Relaxed structures from a DFT study of interstitial H near the interface of amorphous HfO2 on monolayer WSe2

They can include metastable forms and reference structures, such as a clean host or a free molecule. Learned potentials proposed many of the starting structures, and made any amorphous part.

A periodic cell (H9Hf50O104Se32W16, charge -1), relaxed in r2SCAN+rVV10:
211
Lattice="13.1978 0 0 0 11.4296 0 0 0 20.1295" pbc="T T T"
Se 2.065 0.657 1.63
Se 5.364 0.693 1.634
Se 8.703 0.665 1.569
Se 11.996 0.669 1.6
Se 0.43 3.522 1.589
Se 3.698 3.501 1.615
Se 7.02 3.521 1.558
Se 10.362 3.519 1.562
Se 2.066 6.399 1.606
Se 5.337 6.393 1.579
Se 8.689 6.412 1.557
Se 11.998 6.385 1.582
Se 0.434 9.246 1.605
Se 3.698 9.283 1.636
Se 7.065 9.259 1.6
Se 10.352 9.253 1.591
W 8.697 2.581 3.218
W 7.035 5.437 3.205
W 10.339 5.43 3.223
W 5.378 8.321 3.234
W 2.057 2.563 3.285
W 5.379 2.608 3.27
W 11.979 2.575 3.262
W 0.417 5.429 3.258
W 3.698 5.421 3.252
W 2.074 8.298 3.286
W 8.699 8.303 3.253
W 11.984 8.283 3.263
W 0.424 11.141 3.295
W 3.718 11.159 3.309
W 7.058 11.164 3.256
W 10.342 11.155 3.262
Se 5.377 6.392 4.848
Se 5.417 0.707 4.947
Se 8.698 0.696 4.918
Se 11.97 0.682 4.946
Se 0.408 3.54 4.939
Se 3.701 3.531 4.931
Se 10.319 3.542 4.903
Se 7.072 3.553 4.879
Se 2.053 6.379 4.92
Se 8.681 6.375 4.877
Se 11.962 6.375 4.927
Se 10.338 9.246 4.934
Se 7.038 9.25 4.915
Se 2.064 0.668 4.974
Se 0.42 9.23 4.954
Se 3.744 9.236 4.952
H 5.854 6.577 7.035
O 5.429 3.475 7.259
H 2.776 5.65 7.268
H 8.406 6.994 7.352
H 0.335 0.362 7.544
O 3.52 6.094 7.694
O 0.079 10.866 7.701
O 0.917 2.105 7.754
O 10.946 2.489 7.808
O 6.157 6.242 7.893
O 8.316 7.714 7.991
Hf 5.952 1.743 8.051
O 3.984 1.003 8.226
O 2.728 9.429 8.181
O 7.95 1.359 8.407
O 13.056 5.027 8.493
O 1.007 7.645 8.543
Hf 12.64 3.151 8.63
Hf 4.982 4.704 8.762
O 11.883 8.614 8.869
O 6.003 11.184 8.879
O 10.609 6.387 8.984
Hf 2.376 1.93 9.063
O 3.123 3.883 9.15
Hf 2.993 7.561 9.084
Hf 0.609 9.627 9.079
O 5.004 8.639 9.174
Hf 4.049 10.527 9.234
Hf 9.863 2.015 9.336
Hf 9.933 8.257 9.291
Hf 12.653 6.696 9.517
Hf 6.714 7.481 9.475
O 8.723 3.735 9.578
O 5.77 2.862 9.689
O 9.813 11.171 9.674
O 2.069 0.024 9.818
O 8.036 9.188 9.826
Hf 7.758 11.224 9.858
O 4.357 6.346 10.104
O 0.78 2.872 10.234
O 6.526 5.362 10.241
O 11.678 1.322 10.272
O 11.242 3.635 10.318
Hf 9.852 5.181 10.564
O 1.825 6.236 10.584
O 2.212 9.059 10.613
O 8.756 7.032 10.712
O 12.944 10.526 10.873
O 8.369 1.45 11.044
Hf 7.247 3.343 11.023
O 3.175 2.222 11.074
Hf 2.273 4.287 11.051
O 13.12 7.947 11.155
O 10.451 8.968 11.195
O 4.377 10.773 11.254
Hf 11.068 11.089 11.323
O 11.505 6.067 11.355
O 6.357 7.871 11.555
O 7.059 10.504 11.68
Hf 12.568 2.599 11.818
Hf 1.551 10.959 11.803
Hf 5.242 6.085 11.915
O 8.781 4.366 12.099
Hf 1.734 7.705 12.114
Hf 8.415 8.739 12.054
Hf 4.359 1.27 12.325
O 6.268 1.883 12.252
O 3.715 4.791 12.322
O 0.783 4.22 12.368
O 3.802 7.843 12.477
O 0.692 1.222 12.642
O 6.24 4.396 12.595
Hf 11.688 7.617 12.645
Hf 5.252 9.403 12.614
O 11.197 1.202 12.746
O 9.336 10.65 12.885
Hf 7.584 0.511 13.135
O 2.893 0.16 13.162
O 1.302 9.452 13.155
O 11.729 3.666 13.358
O 0.434 6.997 13.545
O 9.72 8.042 13.496
O 5.534 11.306 13.599
O 7.129 8.943 13.68
O 11.894 9.482 13.675
O 8.519 2.249 13.768
O 3.685 2.511 13.868
Hf 7.827 4.226 13.948
Hf 13.181 4.996 14.148
O 7.956 6.23 14.108
O 11.406 6.171 14.134
O 5.237 6.347 14.061
Hf 10.483 2.359 14.268
Hf 4.32 4.344 14.4
Hf 1.945 1.476 14.468
O 2.731 5.573 14.617
O 4.777 9.026 14.646
O 0.725 3.097 14.829
Hf 10.222 9.981 14.768
O 6.251 3.885 15.125
O 9.573 4.241 15.146
Hf 6.627 7.592 15.106
Hf 0.315 9.401 15.078
O 7.566 11.422 15.121
Hf 9.727 6.468 15.167
O 10.155 0.608 15.314
Hf 3.504 7.29 15.259
H 3.507 0.4 15.397
O 1.099 11.245 15.394
Hf 5.468 10.828 15.604
O 2.076 8.631 15.766
O 10.172 8.309 15.94
O 11.87 10.265 16.046
O 11.476 2.589 16.085
O 13.111 5.16 16.152
O 7.942 6.887 16.446
O 5.193 7.096 16.414
O 2.219 2.085 16.524
O 4.216 3.91 16.514
O 6.64 9.398 16.583
O 5.949 1.137 16.735
O 12.923 8 16.814
Hf 8.303 0.751 16.926
O 8.108 2.825 16.893
Hf 0.26 3.141 16.895
Hf 11.419 0.559 17.143
Hf 6.173 3.366 17.12
O 10.16 5.812 17.109
O 2.952 6.622 17.097
Hf 2.242 0.053 17.222
O 9.535 10.538 17.193
O 4.164 10.71 17.233
Hf 10.096 3.696 17.282
O 0.04 1.198 17.577
Hf 1.687 8.045 17.832
Hf 10.81 8.891 17.793
Hf 12.414 6.088 17.914
O 9.97 1.655 17.993
Hf 3.203 3.098 18.099
O 6.445 5.138 18.056
O 11.884 4.084 18.188
Hf 4.75 6.504 18.246
O 1.392 10.009 18.203
Hf 8.179 6.408 18.314
O 1.418 3.805 18.357
Hf 7.152 9.432 18.505
O 7.342 0.079 18.56
Hf 5.163 0.476 18.611
O 8.904 8.329 18.644
O 11.765 10.522 18.7
O 3.149 1.111 18.752
O 5.231 2.602 18.753
H 12.734 10.434 18.826
O 0.821 6.644 18.898
O 11.303 7.385 18.918
O 6.486 7.506 18.894
O 8.989 4.542 18.951
O 3.636 8.124 18.95
O 3.629 4.987 19.134
H 2.701 5.301 19.178
H 4.159 8.929 19.201
O 5.454 10.079 19.406
H 8.436 3.955 19.483

A periodic cell (H9Hf50O104Se32W16, charge -1), relaxed in r2SCAN+rVV10:
211
Lattice="13.1978 0 0 0 11.4296 0 0 0 20.1295" pbc="T T T"
Se 6.988 3.488 1.546
Se 8.66 6.377 1.542
Se 2.027 0.63 1.624
Se 8.675 0.637 1.553
Se 11.967 0.642 1.598
Se 5.328 0.664 1.601
Se 0.399 3.492 1.602
Se 3.662 3.47 1.613
Se 10.337 3.487 1.56
Se 5.298 6.348 1.565
Se 11.98 6.341 1.599
Se 2.032 6.359 1.617
Se 0.398 9.213 1.599
Se 3.656 9.247 1.607
Se 7.014 9.239 1.56
Se 10.327 9.224 1.577
W 8.667 2.549 3.207
W 7.001 5.408 3.19
W 10.306 5.397 3.22
W 5.34 8.283 3.204
W 8.66 8.277 3.219
W 7.018 11.139 3.229
W 2.028 2.529 3.289
W 11.947 2.542 3.268
W 5.349 2.567 3.256
W 0.392 5.394 3.279
W 3.67 5.389 3.256
W 2.041 8.266 3.276
W 11.951 8.251 3.258
W 0.392 11.106 3.291
W 3.691 11.127 3.284
W 10.308 11.123 3.251
Se 5.351 6.367 4.839
Se 11.936 0.641 4.945
Se 5.384 0.667 4.93
Se 8.657 0.662 4.901
Se 3.683 3.494 4.931
Se 7.039 3.522 4.862
Se 10.281 3.509 4.903
Se 11.925 6.346 4.931
Se 2.033 6.357 4.93
Se 8.642 6.356 4.858
Se 3.718 9.205 4.919
Se 6.999 9.22 4.879
Se 10.293 9.212 4.916
Se 2.042 0.625 4.965
Se 0.379 3.498 4.952
Se 0.389 9.197 4.952
H 5.793 6.687 7.043
O 5.494 3.43 7.293
H 8.528 6.959 7.342
H 2.714 5.427 7.372
H 0.371 0.242 7.608
O 3.501 5.916 7.65
O 0.971 2.047 7.781
O 11.042 2.469 7.841
O 0.11 10.753 7.781
O 6.055 6.351 7.913
O 3.245 9.284 7.929
O 8.43 7.663 7.998
Hf 6.011 1.719 8.129
O 4.073 0.959 8.26
O 13.179 5.04 8.395
O 8.024 1.341 8.463
O 1.113 7.683 8.517
Hf 12.739 3.174 8.62
Hf 4.995 4.691 8.751
Hf 3.097 7.567 8.929
O 11.94 8.583 8.884
O 10.713 6.333 9.018
O 6.079 11.148 8.976
Hf 2.43 1.835 9.078
O 3.221 3.721 9.234
Hf 4.143 10.442 9.25
Hf 10.031 8.202 9.324
Hf 0.569 9.598 9.274
Hf 9.971 1.994 9.376
O 5.15 8.534 9.45
Hf 12.789 6.653 9.52
Hf 6.872 7.461 9.503
O 8.838 3.749 9.612
O 5.837 2.869 9.742
O 9.931 11.186 9.744
O 2.131 11.292 9.682
O 8.155 9.163 9.853
Hf 7.884 11.203 9.894
O 0.866 2.924 10.247
O 6.464 5.461 10.161
O 4.001 6.059 10.211
O 11.4 3.688 10.306
O 11.727 1.354 10.366
O 2.4 8.925 10.399
Hf 9.994 5.165 10.634
O 1.471 6.147 10.687
O 8.856 6.995 10.751
Hf 7.36 3.333 11.024
Hf 2.315 4.379 11.016
O 13.131 10.689 10.971
O 8.471 1.445 11.087
O 3.097 1.813 11.136
O 13.191 8.153 11.069
O 10.521 8.973 11.213
O 11.657 6.135 11.362
O 4.277 10.721 11.358
Hf 11.205 11.095 11.445
O 6.47 7.781 11.623
O 7.13 10.479 11.687
Hf 1.84 11.273 11.782
Hf 12.637 2.671 11.858
Hf 5.206 6.055 11.889
Hf 1.784 7.764 12.027
O 8.903 4.326 12.134
Hf 8.483 8.717 12.097
O 6.405 1.913 12.286
Hf 4.509 1.265 12.436
O 3.774 4.605 12.368
O 3.865 7.829 12.381
O 0.929 4.142 12.499
O 6.393 4.471 12.484
Hf 5.31 9.349 12.55
Hf 11.756 7.698 12.629
O 0.817 1.336 12.671
O 11.326 1.247 12.829
O 9.408 10.664 12.902
O 1.522 9.613 12.986
Hf 7.713 0.521 13.141
O 11.724 3.8 13.293
O 3.006 0.297 13.408
O 0.428 7.153 13.448
O 9.81 8.073 13.529
O 11.947 9.672 13.492
O 5.666 11.281 13.565
O 7.166 8.926 13.726
O 8.603 2.26 13.829
Hf 7.828 4.221 13.945
O 4.057 2.427 14.01
O 5.2 6.326 14.028
O 8.011 6.229 14.092
Hf 0.059 5.083 14.194
O 11.489 6.235 14.172
Hf 10.576 2.446 14.3
Hf 2.02 1.881 14.435
O 2.569 5.897 14.372
Hf 4.147 4.404 14.465
O 4.738 9.062 14.567
H 2.416 3.743 14.709
Hf 0.489 9.772 14.761
Hf 10.306 10.026 14.806
O 0.361 3.001 14.895
O 6.197 3.929 15.078
Hf 6.61 7.511 15.062
O 7.68 11.363 15.123
O 9.6 4.277 15.165
Hf 9.777 6.488 15.174
Hf 3.406 7.438 15.212
O 10.208 0.644 15.307
O 1.315 0.03 15.358
Hf 5.61 10.767 15.522
O 1.817 8.64 15.729
O 12.051 10.358 15.899
O 10.21 8.336 15.969
O 11.402 2.59 16.196
O 13.129 5.192 16.233
O 7.922 6.862 16.433
O 5.112 7.141 16.356
O 2.272 2.176 16.506
O 6.038 1.151 16.633
O 4.187 4.139 16.609
O 6.6 9.354 16.569
O 3.986 11.087 16.782
Hf 8.308 0.747 16.948
O 8.096 2.84 16.891
Hf 0.146 3.202 16.95
Hf 6.153 3.396 17.045
O 2.829 6.664 16.998
Hf 11.37 0.522 17.141
O 10.143 5.82 17.135
O 9.668 10.548 17.122
O 12.665 7.926 17.189
Hf 10.02 3.712 17.31
Hf 1.93 0.19 17.359
O 0.058 1.159 17.599
Hf 1.525 8.007 17.827
Hf 10.783 8.781 17.884
O 9.924 1.619 18.029
O 6.418 5.138 18.025
Hf 3.155 3.17 18.124
Hf 12.313 6.07 18.121
Hf 4.65 6.458 18.146
O 11.819 4.039 18.252
Hf 8.119 6.422 18.317
O 1.364 9.977 18.264
Hf 5.038 0.516 18.394
O 1.339 3.733 18.446
O 7.291 0.012 18.516
Hf 6.979 9.397 18.529
O 8.776 8.37 18.618
O 5.182 2.592 18.651
O 11.766 10.451 18.664
O 3.08 1.143 18.771
H 12.73 10.339 18.807
O 6.359 7.471 18.877
O 3.517 8.052 18.899
O 8.923 4.556 18.971
O 0.812 6.575 18.991
O 11.065 7.251 19.117
H 4.001 8.881 19.139
O 3.511 5.039 19.158
O 5.193 10.113 19.166
H 2.592 5.37 19.254
H 8.347 3.979 19.492

A periodic cell (H9Hf50O104Se32W16, charge -1), relaxed in r2SCAN+rVV10:
211
Lattice="13.1978 0 0 0 11.4296 0 0 0 20.1295" pbc="T T T"
Se 8.655 0.681 1.544
Se 6.968 3.529 1.529
Se 5.276 6.393 1.548
Se 8.642 6.42 1.528
Se 2.006 0.678 1.612
Se 5.308 0.702 1.593
Se 11.948 0.689 1.591
Se 0.374 3.539 1.589
Se 3.643 3.51 1.596
Se 10.32 3.529 1.552
Se 2.005 6.405 1.6
Se 11.953 6.392 1.575
Se 0.377 9.259 1.591
Se 3.634 9.296 1.6
Se 6.999 9.279 1.555
Se 10.307 9.27 1.566
W 5.329 2.611 3.243
W 8.646 2.594 3.195
W 3.649 5.43 3.235
W 10.286 5.442 3.207
W 6.979 5.451 3.172
W 5.317 8.327 3.195
W 8.642 8.319 3.211
W 11.928 8.295 3.247
W 6.999 11.181 3.221
W 10.288 11.168 3.242
W 2.005 2.578 3.274
W 11.928 2.589 3.261
W 0.363 5.439 3.262
W 2.021 8.311 3.268
W 0.373 11.153 3.282
W 3.669 11.172 3.278
Se 7.018 3.569 4.847
Se 5.329 6.407 4.822
Se 8.62 6.396 4.844
Se 5.366 0.713 4.92
Se 8.637 0.708 4.891
Se 11.916 0.687 4.936
Se 0.359 3.547 4.942
Se 3.661 3.54 4.915
Se 10.259 3.555 4.892
Se 2.01 6.395 4.911
Se 11.902 6.391 4.919
Se 0.367 9.24 4.939
Se 3.696 9.249 4.921
Se 6.979 9.261 4.87
Se 10.273 9.256 4.908
Se 2.02 0.676 4.954
H 5.791 6.7 7.048
H 2.799 5.66 7.236
O 5.471 3.434 7.257
H 8.508 7.01 7.32
H 0.396 0.349 7.549
O 3.541 6.079 7.691
O 0.152 10.849 7.707
O 0.968 2.076 7.767
O 10.999 2.499 7.817
O 6.132 6.327 7.874
O 8.422 7.706 7.986
Hf 5.982 1.726 8.095
O 2.85 9.383 8.177
O 4.043 0.962 8.264
O 7.988 1.354 8.446
O 13.122 5.027 8.486
O 1.068 7.663 8.542
Hf 12.712 3.149 8.628
Hf 5.015 4.711 8.72
O 11.963 8.631 8.901
O 6.049 11.14 8.935
O 10.707 6.381 9.022
Hf 2.422 1.89 9.084
O 3.196 3.798 9.136
Hf 3.017 7.525 9.12
Hf 0.676 9.645 9.118
Hf 10.036 8.248 9.305
O 5.035 8.533 9.327
Hf 4.093 10.48 9.28
Hf 9.957 2.014 9.358
Hf 6.852 7.474 9.472
O 8.8 3.746 9.591
Hf 12.761 6.682 9.557
O 5.828 2.899 9.7
O 9.896 11.215 9.711
O 8.135 9.191 9.836
O 2.117 11.393 9.791
Hf 7.832 11.221 9.873
O 11.803 1.33 10.24
O 0.872 2.922 10.235
O 6.521 5.471 10.153
O 4.117 6.059 10.205
O 11.32 3.63 10.33
Hf 9.946 5.176 10.602
O 1.663 6.227 10.606
O 2.288 9.017 10.607
O 8.815 7.019 10.716
O 13.082 10.563 10.919
Hf 7.33 3.325 11.007
Hf 2.385 4.351 11.014
O 8.402 1.447 11.079
O 3.203 2.097 11.11
O 13.148 8.011 11.187
O 10.511 8.973 11.204
O 4.291 10.763 11.345
Hf 11.195 11.108 11.336
O 11.599 6.061 11.388
O 6.41 7.837 11.57
O 7.078 10.495 11.673
Hf 12.675 2.645 11.818
Hf 1.729 11.011 11.838
Hf 5.252 6.055 11.897
O 8.9 4.313 12.12
Hf 1.738 7.728 12.136
Hf 8.469 8.739 12.059
O 6.312 1.916 12.291
Hf 4.402 1.305 12.443
O 0.922 4.212 12.408
O 3.797 4.673 12.379
O 6.392 4.459 12.482
O 3.841 7.797 12.454
O 0.764 1.228 12.644
Hf 5.294 9.371 12.582
O 11.252 1.27 12.696
Hf 11.718 7.641 12.663
O 9.382 10.655 12.857
Hf 7.664 0.523 13.12
O 1.387 9.494 13.144
O 2.974 0.173 13.363
O 11.846 3.707 13.368
O 9.751 8.025 13.487
O 0.442 7.116 13.617
O 5.63 11.299 13.607
O 7.167 8.93 13.696
O 11.905 9.531 13.652
O 8.588 2.24 13.801
Hf 7.849 4.199 13.932
O 3.693 2.501 13.969
O 7.987 6.206 14.084
O 11.458 6.181 14.149
O 5.234 6.276 14.066
Hf 0.098 5.031 14.195
Hf 10.568 2.423 14.254
Hf 1.886 1.524 14.518
Hf 4.246 4.365 14.477
O 2.627 5.634 14.532
O 4.809 8.998 14.594
Hf 10.217 10.025 14.778
O 0.733 3.112 14.923
O 6.226 3.784 15.024
Hf 0.333 9.385 15.041
O 9.61 4.257 15.144
Hf 9.762 6.474 15.145
Hf 6.644 7.523 15.073
O 7.753 11.346 15.103
O 10.337 0.638 15.219
Hf 3.493 7.311 15.224
O 1.209 11.189 15.409
Hf 5.652 10.718 15.547
O 2.051 8.59 15.773
O 10.146 8.329 15.931
O 11.508 2.629 16.122
O 11.921 10.244 16.051
O 13.061 5.204 16.187
O 2.524 1.89 16.426
O 7.936 6.807 16.425
O 5.186 7.132 16.392
O 6.073 1.114 16.621
O 4.298 4.149 16.556
O 6.697 9.324 16.568
H 1.971 4.153 16.849
O 12.885 7.988 16.838
O 4.053 10.96 16.798
O 8.128 2.863 16.889
Hf 8.297 0.772 16.959
O 2.947 6.583 17.019
Hf 11.425 0.59 17.068
Hf 0.278 3.28 17.069
Hf 6.16 3.362 17.058
O 10.185 5.842 17.113
O 9.616 10.611 17.083
Hf 10.096 3.712 17.265
Hf 1.96 0.091 17.404
O 0.121 1.133 17.462
Hf 1.671 7.955 17.815
Hf 10.798 8.941 17.773
Hf 12.312 6.16 17.912
O 9.977 1.665 17.974
Hf 3.094 3.123 18.066
O 6.463 5.096 18.058
O 11.891 4.132 18.231
Hf 4.715 6.381 18.164
Hf 8.161 6.414 18.309
O 1.398 9.883 18.323
Hf 5.04 0.467 18.396
O 7.321 0.017 18.533
Hf 7.046 9.39 18.535
O 5.156 2.551 18.609
O 8.855 8.368 18.579
O 11.708 10.59 18.695
O 3.121 1.008 18.797
O 1.297 3.159 18.782
O 0.821 6.496 18.837
O 9.008 4.568 18.946
O 6.435 7.453 18.879
O 3.598 7.984 18.939
H 12.643 10.453 18.932
O 11.283 7.485 18.968
O 3.464 4.98 19.103
H 2.562 5.352 19.203
H 4.093 8.816 19.157
O 5.253 10.062 19.177
H 8.442 3.979 19.462

A periodic cell (H9Hf50O104Se32W16, charge -1), relaxed in r2SCAN+rVV10:
211
Lattice="13.1978 0 0 0 11.4296 0 0 0 20.1295" pbc="T T T"
Se 8.692 6.424 1.547
Se 2.069 0.679 1.633
Se 5.366 0.714 1.621
Se 8.706 0.691 1.566
Se 12.002 0.692 1.601
Se 0.437 3.543 1.594
Se 3.704 3.521 1.621
Se 7.021 3.539 1.557
Se 10.366 3.539 1.562
Se 2.072 6.414 1.611
Se 5.334 6.406 1.582
Se 12.008 6.402 1.586
Se 0.438 9.265 1.605
Se 3.7 9.304 1.628
Se 7.05 9.291 1.584
Se 10.359 9.276 1.582
W 8.7 2.603 3.219
W 7.036 5.457 3.202
W 10.344 5.451 3.22
W 5.377 8.338 3.229
W 8.698 8.326 3.231
W 7.057 11.192 3.248
W 2.063 2.584 3.291
W 5.385 2.621 3.272
W 11.983 2.597 3.264
W 0.422 5.448 3.266
W 3.706 5.44 3.262
W 2.079 8.319 3.285
W 11.986 8.303 3.26
W 0.427 11.16 3.295
W 3.727 11.179 3.305
W 10.343 11.176 3.257
Se 5.421 0.721 4.947
Se 8.699 0.716 4.915
Se 11.971 0.699 4.945
Se 3.711 3.548 4.938
Se 0.412 3.557 4.945
Se 7.073 3.576 4.881
Se 10.322 3.564 4.904
Se 2.058 6.404 4.925
Se 5.387 6.416 4.857
Se 8.683 6.404 4.866
Se 11.963 6.398 4.928
Se 3.749 9.257 4.948
Se 7.042 9.272 4.899
Se 10.332 9.264 4.923
Se 2.07 0.684 4.973
Se 0.422 9.249 4.954
H 5.984 6.431 7.046
H 2.845 5.602 7.199
O 5.446 3.421 7.295
H 8.397 6.976 7.393
H 0.311 0.305 7.568
O 3.551 6.036 7.695
O 0.04 10.818 7.738
O 0.906 2.084 7.759
O 10.92 2.465 7.85
O 6.237 6.142 7.937
O 8.301 7.708 8.016
Hf 5.964 1.7 8.119
O 2.742 9.396 8.149
O 3.981 0.963 8.231
O 7.964 1.299 8.456
O 13.038 4.993 8.495
Hf 12.627 3.117 8.646
O 0.999 7.608 8.554
Hf 5.017 4.642 8.807
O 11.856 8.57 8.879
O 10.573 6.333 9.033
Hf 2.995 7.536 9.032
O 5.976 11.187 9.022
Hf 2.371 1.896 9.06
O 5.027 8.656 9.131
Hf 0.594 9.59 9.125
O 3.154 3.831 9.197
Hf 9.914 8.208 9.335
Hf 4.009 10.506 9.264
Hf 9.859 1.977 9.391
Hf 12.618 6.659 9.511
Hf 6.667 7.492 9.48
O 5.794 2.828 9.735
O 8.725 3.695 9.678
O 9.83 11.143 9.737
O 2.044 11.42 9.776
O 8.032 9.153 9.868
Hf 7.771 11.186 9.926
O 4.442 6.391 10.035
O 0.783 2.849 10.241
O 11.691 1.296 10.299
O 11.252 3.614 10.365
O 6.51 5.268 10.353
O 1.884 6.203 10.589
O 2.238 9.052 10.564
Hf 9.84 5.145 10.678
O 8.77 6.998 10.784
O 13.018 10.531 10.933
O 8.376 1.404 11.109
O 3.139 2.086 11.105
Hf 7.253 3.328 11.134
Hf 2.268 4.253 11.059
O 13.14 7.948 11.114
O 10.473 8.934 11.222
O 4.238 10.745 11.34
O 11.533 6.062 11.372
Hf 11.115 11.049 11.369
O 6.357 7.85 11.546
O 7.047 10.444 11.742
Hf 12.563 2.591 11.822
Hf 1.678 10.998 11.815
Hf 5.226 6.076 11.889
Hf 1.75 7.708 12.065
Hf 8.399 8.68 12.119
O 8.746 4.329 12.206
O 6.262 1.851 12.259
O 3.761 4.727 12.257
Hf 4.363 1.26 12.413
O 0.795 4.197 12.39
O 3.797 7.837 12.362
Hf 11.711 7.649 12.632
Hf 5.235 9.349 12.646
O 0.735 1.225 12.654
O 11.236 1.188 12.78
O 6.194 4.364 12.797
O 9.354 10.631 12.883
Hf 7.618 0.493 13.146
O 1.353 9.476 13.134
O 2.924 0.163 13.349
O 11.723 3.688 13.338
O 0.484 6.995 13.514
O 9.765 8.073 13.535
O 11.919 9.516 13.642
O 5.587 11.288 13.634
O 7.072 8.793 13.747
O 8.542 2.216 13.791
O 3.658 2.529 13.896
O 5.144 6.448 13.946
O 8.093 6.196 14.015
Hf 7.758 4.141 14.149
Hf 13.181 5.021 14.135
O 11.456 6.202 14.124
Hf 10.5 2.375 14.272
Hf 1.891 1.57 14.446
Hf 4.5 4.357 14.371
O 2.832 5.501 14.594
O 4.646 9.052 14.619
O 0.646 3.108 14.834
Hf 10.228 10.014 14.793
H 6.2 2.833 14.863
Hf 0.358 9.469 15.02
O 9.648 4.248 15.141
Hf 6.656 7.28 15.089
O 7.722 11.245 15.093
Hf 9.777 6.484 15.151
O 10.161 0.643 15.342
Hf 3.474 7.259 15.261
O 1.265 11.245 15.437
O 6.411 4.967 15.465
Hf 5.614 10.654 15.57
O 1.971 8.517 15.769
O 10.208 8.34 15.954
O 11.951 10.365 15.978
O 11.509 2.563 16.107
O 13.148 5.181 16.16
O 4.275 3.844 16.395
O 5.161 7.162 16.426
O 2.285 2.065 16.453
O 8.04 6.845 16.475
O 6.114 1.05 16.637
O 6.672 9.341 16.648
O 8.147 2.845 16.694
O 4.016 11.054 16.833
Hf 8.309 0.742 16.893
Hf 0.254 3.198 16.903
Hf 6.229 3.442 16.937
O 12.824 8.015 16.919
O 10.285 5.805 17.079
O 2.939 6.571 17.102
Hf 11.39 0.56 17.163
Hf 10.117 3.715 17.244
O 9.632 10.57 17.196
Hf 1.979 0.149 17.408
O 0.092 1.174 17.607
Hf 1.656 7.992 17.842
Hf 10.816 8.858 17.829
Hf 12.364 6.097 17.933
O 9.935 1.689 17.988
Hf 3.27 3.11 18.017
O 6.426 5.144 18.119
O 11.921 4.054 18.183
Hf 4.751 6.505 18.247
O 1.47 3.768 18.334
O 1.392 9.952 18.306
Hf 5.14 0.52 18.404
Hf 8.135 6.418 18.356
O 7.361 0.068 18.567
O 5.287 2.611 18.575
O 8.874 8.352 18.645
Hf 7.113 9.45 18.566
O 11.779 10.507 18.699
O 3.155 1.16 18.772
O 8.981 4.535 18.89
O 0.804 6.602 18.914
O 6.459 7.514 18.945
O 3.589 8.106 18.945
H 12.736 10.385 18.863
O 11.244 7.35 18.994
O 3.654 4.955 19.106
H 2.721 5.249 19.162
H 4.089 8.939 19.158
O 5.291 10.122 19.197
H 8.432 3.938 19.416
